| Formula | Case | Theory | Remark | Result |
|---|---|---|---|---|
| sinoite (disilicon dinitride oxide) | Ru interstitial defect | DD-RSH-CAM | a lower state may be missing; a charge may not be stable; the carriers may be the host's own; this method missed its lab check | maximum stable charge state 3 e |
| (001) SnF₄ | reaction Sn* + 4 F* + 2 HNMe2(g) → Sn vacancy + SnF2(NMe2)2(g) + 2 HF(g) at a top Sn atom (originally bonded to 6 F), 1.65 nm² cell | r2SCAN+rVV10 | this method missed its lab check on which materials etch | net reaction energy per atom removed 5.41 eV |
| a Si dangling bond (backed by two Si and one O) near the interface of HfO2 on Si(001) | 0.4 Å into the Si from interface 1, the upper (001) face of Si against HfO2, total charge 0, reaction: Si• + H2 → Si-H + H | HSE06 | one path at one site in one model; the released atom ends up bonded, not free; an end point may not be fully relaxed; this method missed its lab check | initial-state energy relative to the isolated neutral dangling bond and gas-phase H₂ 0.24 eV; ΔE(∞), reactants and products each at infinite separation 0.93 eV |
| wurtzite GaN alloyed with Sc at 41.7% of the cation sites | (0001) film at -2% biaxial strain, one quasi-random Ga28Sc20N48 cell | PBEsol | not checked against measurements | k_t² 4.8 % |
| iPr-amd* + CH₃OH* → HiPr-amd* + CH₃O* on the Co(0001) surface | HiPr-amd: N,N'-diisopropylacetamidine, iPr-amd: N,N'-diisopropylacetamidinate | harmonic transition-state theory on RPBE//rev-vdW-DF2 | - | log10 of the forward rate constant in s⁻¹ at 200 °C, per site at unit coverages 4.4; log10 of the forward rate constant in s⁻¹ at 300 °C, per site at unit coverages 5.7; log10 of the forward rate constant in s⁻¹ at 400 °C, per site at unit coverages 6.6; log10(k_rev/s⁻¹) at 300 °C, per site at unit coverages 7.9 |
| Hf(OEt)4 adsorbed on Si(100)-(2×1), with one Cl on each dimer atom | coverage 0.42 per nm², intact | r2SCAN+rVV10 | not checked against measurements; counts from the monomer, though the vapour can be largely dimers; at best metastable, as a reacted form is lower in r2SCAN+rVV10 | adsorption energy, negative when adsorption is favourable -0.67 eV |
| low-density a-InGaZnO₄ model with ρ = 4.75 g·cm⁻³ | Zn atom (bonded to 4 O; 3.22 Å from the defect) at interstitial H (charge -1; as a hydroxyl; nearest metals Zn at 2.4 Å, In at 2.6 Å, In at 2.6 Å, In at 2.9 Å and Zn at 3.2 Å) | HSE06 on r2SCAN geometries | such values missed their lab check; a learned potential made the glass; it may ionize in a larger cell; metals trap two of the electrons, and in HSE06 such forms are almost never as stable as charge +1; the sign means little, as η is near 1 | ⁶⁷Zn quadrupole coupling constant (C_Q) -21.4 MHz |
| gas-phase dissociative ionization e⁻ + Hf(NMe2)2(OH) → Hf(NMe2)(OH)⁺ + NMe2 + 2 e⁻ | - | r2SCAN-D4//ωB97X-D3(BJ) | not checked against measurements | thermochemical reaction threshold ΔE(0 K) 9.66 eV |
| adsorbed H atom on SiCl-precovered Rh(111), SiCl precoverage 7.0 × 10¹⁴ cm⁻² | 1.01 nm² cell | optB88-vdW//rev-vdW-DF2 | the same calculation in rev-vdW-DF2 missed its lab check on clean surfaces | formation energy relative to H₂(g) -0.36 eV; weakening of adsorption relative to the clean surface (positive if weaker) 0.10 eV |
| atomic O adsorbed on hydroxylated α-Al2O3(0001), with 15.3 bridging OH per nm² | coverage 0.73 per nm² | r2SCAN+rVV10 | - | substrate deformation energy E_def,sub 0.48 eV; adsorbate-slab interaction energy, excluding deformation energies -1.64 eV; adsorption energy contribution from nonlocal vdW correlation -0.10 eV; ΔZPVE upon adsorption 0.07 eV; largest harmonic wavenumber of the adsorbed species 952 cm-1 |
| pseudomorphic Pd on Pt(100) | - | RPBE | the same calculation in r2SCAN+rVV10 missed its lab check on wetting; this method wrongly makes the bulk metal magnetic | layer 1 addition energy per atom, relative to the equilibrium bulk metal (negative: wets) -0.20 eV; per-atom energy of added monolayer 2 with the unstrained bulk metal as zero -0.01 eV; per-atom energy of added monolayer 3 with the unstrained bulk metal as zero 0.02 eV; energy per unit area to cover the bare substrate with one monolayer taken from the bulk metal -0.40 J/m² |
| YCl₃ + C₂H₄ dissociation channel of the isolated YCl₃(C₂H₄) molecule | - | B2GP-PLYP-D3(BJ)//ωB97X-D3(BJ) | not checked against measurements | energy required to break the bond at T = 0 K 0.86 eV |